Computed values

crystal	symmetry	system	theory	net magnetic moment [μB per atom]
MoCuO4	Cmcm	(110) facet, film thickness 14.4 Å	r2SCAN+rVV10	0.28
GaCuU	P63/mmc	(10-10) facet, film thickness 4.0 Å	PBEsol+SOC	0.88